First-principles data

With PET-OMAD-S (machine-learned potential), we obtain for Zr2CN in R-3m, rhombohedral (-2.25% uniaxial strain parallel to [11-20]) an energy relative to the unstrained cell of 6.994 meV/atom and a uniaxial stress, positive in tension of -8.318 GPa.

Calculations on CdZnS2 in P6_3mc, hexagonal (biaxially strained by +2% in the (10-10) plane) with PBEsol (remark: without LO-TO splitting) yield a highest zone-center phonon of 327 cm⁻¹.

With r²SCAN, we obtain for HfGeSi2O8 in P3, trigonal a computed band gap of 5.22 eV.

Calculations on NbVN2 in P4/mmm, tetragonal with revTPSS yield a computed band gap of 0.00 eV.

Calculations on tau-MnAl in P4/mmm with PET-OMat-S (machine-learned potential) yield a bulk modulus of 139 GPa.

With LDA, we obtain for TiTaCN in R3m (at 2 GPa) a volume of 10.0 Å³ per atom.

With SevenNet-l3i5 (machine-learned potential), we obtain for La2YAlO6 in Pm, monoclinic a lowest optical phonon at the zone centre (negative if imaginary) of 59.99 cm⁻¹.

Calculations on InGaP2 in P-4m2 (on the lattice of InGaAs2) with PET-MAD-S 1.6+D3(BJ) (machine-learned potential) yield an elastic constant C44 of 46.68 GPa, a Poisson's ratio (Hill average) of 0.179, a longitudinal speed of sound in a polycrystal of 4.837 km/s, a transverse speed of sound in a polycrystal of 3.025 km/s and an elastic Debye temperature of 338.5 K.

With r2SCAN+rVV10, we obtain for Ta2V3CN4 in Cm, monoclinic (remark: doubtful: it includes the strain energy of another functional's geometry) a formation energy of -1.17 eV per atom.

With PBE, we obtain for Sn2LaNbO6 in C2/m (remark: doubtful) a hole mass (harmonic mean over directions) of 1.024 m_e.

With PBE, we obtain for WFeCo3Cu3 in P-4m2, tetragonal (remark: doubtful: it includes the strain energy of another functional's geometry) a formation energy of 0.20 eV per atom.

Calculations on TaNbTiN3 in Amm2, orthorhombic with r²SCAN yield a formation energy of -1.43 eV per atom.

Calculations on a sheet of Mo2S3Se (-1% biaxial strain in its plane) with PBEsol (remark: doubtful) yield an ionization energy of 5.52 eV.

Calculations on Y2ScGaN4 in R3m, rhombohedral with LDA yield a hole mass (harmonic mean over directions) of 0.593 m_e.

With PBEsol, we obtain for LaO in Fm-3m, cubic a mean Fermi velocity of 7.187 10⁵ m/s.

With PBE+U, we obtain for GdCo9Ge2 in I4_1/amd, tetragonal a largest spin moment on one atom of 7.000 μB.